{"compound": "alpha-Al2O3", "space_group": "R-3c", "system": "N_i", "method": "DD-RSH-CAM", "remark": "a lower state may be missing; the guest may have taken a host atom's site; a further charge may be stable; this method missed its lab check", "lowest stable charge [e]": -3}
{"compound": "gas-phase ion-pair formation e⁻ + Mo(NtBu)2F2 → Mo(NtBu)F2⁻ + NtBu⁺ (rearranged) + e⁻", "method": "r2SCAN-D4//ωB97X-D3(BJ)", "remark": "not checked against measurements", "thermochemical threshold energy at 0 K [eV]": 9.42}
{"compound": "In-substituted AlN in the rocksalt structure (In cation-site fraction 25%)", "system": "zero external stress, random alloy modelled by one Al36In12N48 SQS", "method": "DFT-PBEsol", "remark": "the same calculation in r2SCAN+rVV10 missed its lab check", "energy relative to the wurtzite phase [meV per formula unit]": 443.5}
{"compound": "beta-Si3N4", "system": "(O_i–C_N) defect complex, lowest-energy structure taken separately for each charge", "method": "DFT-HSE06", "remark": "not checked against measurements", "lowest principal value of the elastic dipole (positive if it expands the crystal) (charge +1, Fermi level at the valence band top) [eV]": 7.8, "middle principal value of the elastic dipole (positive if it expands the crystal) (charge +1, Fermi level at the valence band top) [eV]": 23.1, "highest principal value of the elastic dipole (positive if it expands the crystal) (charge +1, Fermi level at the valence band top) [eV]": 29.6}
{"compound": "WSi2", "space_group": "I4/mmm", "system": "randomly placed C atoms on Si sites, 3.2 per 100 lattice sites, or 5% of the Si sites, atoms at rest, averaged over directions", "method": "LDA + Kubo-Greenwood on PBEsol geometries", "remark": "not checked against measurements; over 15% unsure, as the sampled cells differ; the extrapolation to zero broadening is over 20% unsure; the cells have too few levels near the Fermi level for a sure extrapolation; the host has few or slow carriers, so it may be off severalfold; many defects may have changed form on relaxing", "residual resistivity [μΩ cm]": 29.9, "residual resistivity per defect concentration [μΩ cm per % of sites]": 9.4}
{"compound": "non-crystalline In–Ga–Zn oxide with [In]:[Ga]:[Zn] = 1:2:1", "system": "O atom (neighbours Ga at 1.86 Å (which has 5 O), Zn at 1.96 Å (4 O), In at 2.29 Å (5 O); H at 2.18 Å; 2.18 Å from the defect) at interstitial H (charge 0; as H on metal; nearest metals Zn at 1.9 Å, Ga at 2.7 Å, Ga at 3.0 Å, Ga at 3.2 Å and Zn at 3.4 Å)", "method": "DFT-r2SCAN", "remark": "a learned potential made the glass; the structure isn't a minimum in HSE06; this form is never the stable one in HSE06", "isotropic ¹⁷O hyperfine coupling [MHz]": -69.0, "principal ¹⁷O hyperfine value (smallest in size) [MHz]": -42.0, "principal ¹⁷O hyperfine value (middle in size) [MHz]": -43.0, "principal ¹⁷O hyperfine value (largest in size) [MHz]": -123}
{"compound": "Si", "system": "(V_Si–C_Si) defect complex, charge -1, Cs symmetry, local vibrational mode: the highest of 2", "method": "HSE06 at r2SCAN's lattice", "harmonic wavenumber (64-site cell, one k-point) [cm-1]": 793}
{"compound": "regular Si-Si bond near the nitrided SiO2/Si(001) interface", "system": "1.2 Å into the Si from interface 1, total charge 0, reaction: Si-Si + HF → Si-F + H-Si", "method": "DFT-HSE06", "remark": "one path at one site in one model; not checked against measurements", "forward barrier [eV]": 1.68, "reverse barrier [eV]": 1.81, "reaction energy (final less initial state) [eV]": -0.12}
{"compound": "TiN(111) capped by 1 ML O in the next-layer N positions, with one in three O bearing H", "system": "full inhibitor layer of butylphosphonic acid (bound by BuPO3H2 → BuPO3H2*), A = 1.62 nm², θ = 4.9 molecules nm⁻²", "method": "r2SCAN+rVV10", "remark": "this method missed its lab check on layers' densities and losses", "mean reaction energy per molecule [eV]": -1.81, "reaction energy of putting back the most weakly held molecule [eV]": -1.62}
{"compound": "4H-SiC", "system": "(N_i–P_Si) defect complex, 4H polytype, charge +1, spin 1/2, on the quasi-cubic site of Si, about C1 symmetry, nucleus: C with 1 P at 1.80 Å and 3 Si at 1.88 to 1.93 Å, 2.72 Å from the atom with the most spin", "method": "DFT-HSE06", "isotropic ¹³C hyperfine coupling a [MHz]": 18.2, "axial ¹³C hyperfine coupling b (A∥ = a + 2b) [MHz]": 3.24, "net spin on the atom (in its Voronoi cell) [electrons]": 0.028, "net s spin on the atom (in its PAW sphere) [electrons]": 0.003, "net p spin on the atom (in its PAW sphere) [electrons]": 0.015}
{"compound": "tetragonal KCu2Se2", "space_group": "I4/mmm", "system": "cell and coordinates from the r²SCAN meta-GGA", "method": "PBEsol + Boltzmann transport with a constant mean free path", "remark": "the same calculation in r2SCAN missed its lab check; so anisotropic that a polycrystal's value can lie far from the mean", "apparent carrier density from the size of the mean Hall coefficient at 295 K [×10²² cm⁻³]": 1.31, "Hall mobility at 295 K per nm of mean free path [cm²/(V s)]": 1.97}
{"compound": "gaseous Re(OH)2", "system": "name: dihydroxorhenium", "method": "r2SCAN-D4//ωB97X-D3(BJ)", "remark": "a ground state's spin is unsure", "electronic energy of the doublet relative to the quartet [eV]": 0.03, "electronic energy of the sextet relative to the quartet [eV]": 0.09}
{"compound": "elementary step CH3CH(CH2)NCHCNC(CH2)CH3* → CH3CH(CH2)NCHCNC(CH2)CH2* + H* on the Ni-terminated (100) surface of δ-Ni2Si (axes b < a < c)", "method": "RPBE//rev-vdW-DF2", "activation barrier from the adsorbed reactant [eV]": 0.91}
{"compound": "Si3H8(a) + Cl(a) → SiH3SiH2SiH2(a) + HCl(a) on Mo5Si3(110) (Si-terminated)", "method": "harmonic transition-state theory on rev-vdW-DF2", "remark": "this method missed its lab check on barriers; a bond is so stretched that an adsorbate may be little more than its pieces; only an estimate, as no saddle converged; a reactant or product has no intact minimum", "log10 of the backward rate constant in s⁻¹ (300 °C, per site at unit coverages)": 11.7}
{"compound": "polar orthorhombic (Pca21) ZrO2 with Ce on 6.25% of the cation sites", "system": "stress-free, one quasi-random Zr30Ce2O64 cell, single domain, axis 1 the long one and 3 along the polarization as counted from fluorite", "method": "DFT-r2SCAN", "remark": "not checked against measurements", "elastic constant C11 [GPa]": 341, "elastic constant C22 [GPa]": 380, "elastic constant C33 [GPa]": 373, "elastic constant C23 [GPa]": 128, "elastic constant C13 [GPa]": 104, "elastic constant C12 [GPa]": 134}
{"compound": "Si-O hydrolysis step in acidic wet etching of SiO2 (modeled by the Si(OH)3-OSi(OH)3 cluster) with aqueous H3O⁺", "system": "explicit solvation by 2 further H2O, 1 mol dm⁻³ etchant, by an associative mechanism", "method": "ωB97M-V/SMD//B3LYP-D4", "remark": "this method missed its lab check; probably too high, as the hydronium must stay beside the bond", "Gibbs energy of the reactant complex relative to the separated reactants (25 °C) [kJ/mol]": 20.0, "Gibbs energy of the intermediate relative to the separated reactants (adduct, 25 °C) [kJ/mol]": 77.7, "Gibbs energy of the second transition state relative to the separated reactants (Si-O breaks and H transfer, 25 °C) [kJ/mol]": 82.2, "Gibbs energy of the product complex relative to the separated reactants (25 °C) [kJ/mol]": 39.7}
{"compound": "the gas-phase dissociative ionization e⁻ + Hdmae → (CH3)2NCH2CH2 + OH⁺ + 2 e⁻", "system": "parent molecule: 2-dimethylaminoethanol", "method": "PBE0-D3(BJ)//ωB97X-D3(BJ)", "thermochemical threshold energy at 0 K [eV]": 16.90}
{"compound": "SiCl3F(ads) → SiCl2F(ads) + Cl(ads) on CoSi(100) with mixed Co/Si termination", "method": "harmonic transition-state theory on RPBE//rev-vdW-DF2", "remark": "DFT didn't follow the whole path", "log10 of the backward rate constant in s⁻¹ (300 °C, per site at unit coverages)": -1.0, "log10 of the reaction probability per collision from the gas (300 °C)": -11.9}
{"compound": "a-SiO2 with a surface OH coverage of 4.1 per nm²", "system": "reaction O-[C4H12NSi]* + Ru(EtCp)(NC4H4) → O-Ru(NC4H4)* + [C4H12NSi]EtCp (Ru(EtCp)(NC4H4) = (ethylcyclopentadienyl)(pyrrolyl)ruthenium) at a full inhibitor layer of bis(dimethylamino)dimethylsilane (bound by SiMe2(NMe2)2 + H* → SiC4H12N* + C2H7N; 2.1 per nm²), 1.45 nm² supercell", "method": "r2SCAN+rVV10", "remark": "not checked against measurements; a higher saddle may lie on the way; from a constrained structure, not a true saddle; one patch of a glass that a learned potential made; the slab has a lower form", "transition-state energy (relative to the separated reactants) [eV]": 3.02, "activation barrier (from the adsorbed state) [eV]": 3.70}
{"compound": "dissociative electron capture by gaseous TeH(NCO) to give Te(NCO)⁻ and atomic hydrogen", "method": "PBE0-D3(BJ)//ωB97X-D3(BJ)", "remark": "not checked against measurements", "thermochemical threshold energy at 0 K [eV]": 0.10}
{"compound": "surface reaction MoO2Br2(ads) + Si(CH3)3(ads) → MoO2Br(ads) + SiBr(CH3)3(ads) on Mo(110)", "method": "rev-vdW-DF2", "remark": "the saddle is only one stage's, and another may be higher; DFT didn't follow the whole path", "Mo-Br distance in the transition state (breaking bond) [Å]": 3.86, "Br-Si distance in the transition state (forming bond) [Å]": 2.32, "magnitude of the transition state's imaginary frequency (rigid slab) [cm-1]": 31, "net Bader charge on the adsorbate in the transition state [e]": -1.87, "zero-point correction to the forward barrier [eV]": 0.04}
{"compound": "cleavage of the Ga–O bond by H3PO4 in water for the GaF2(H2O)-OGa(OH)2(H2O) cluster model of Ga2O3", "system": "extra explicit waters: 3, etchant: 1 M, path: new group binds to the metal first", "method": "r2SCAN-D4/SMD//B3LYP-D4", "remark": "this method missed its lab check; the change with temperature is unreliable; the metal has fewer neighbors than in many solids, so may react far more easily than its film; the metal may hold too few waters; ωB97M-V's barriers on metals are below measured ones; forms with a further bridge, which can be much lower, were left out", "log10 of the Eyring rate per bond in s⁻¹ (80 °C, 1 mol/L of etchant)": 6.8, "log10 of the Eyring rate per bond in s⁻¹ (160 °C, 1 mol/L of etchant)": 7.8}
{"compound": "the gas-phase dissociative ionization e⁻ + GeH3(SH) → GeH3 + SH⁺ + 2 e⁻", "method": "PBE0-D3(BJ)//ωB97X-D3(BJ)", "remark": "not checked against measurements", "thermochemical threshold energy at 0 K [eV]": 13.63}
{"compound": "H-terminated Si0.5Ge0.5(100)-(2×1) surface with one H per dimer atom", "system": "etch step (*Si)2(*SiH)GeF + HF(g) → (*Si)2GeF2 + *SiH2 (HF breaking the Ge-Si dimer bond), four-coordinate germanium site, initial bond distances 1.76 Å to fluorine and 2.40, 2.41 and 2.45 Å to silicon, 1.22 nm² cell", "method": "HSE06-D3(BJ)//r2SCAN+rVV10", "remark": "not checked against measurements; one random arrangement of the alloy", "adsorption energy before reaction (negative if bound) [eV]": -0.41, "reaction energy (from the separated reactants to the product) [eV]": -0.57}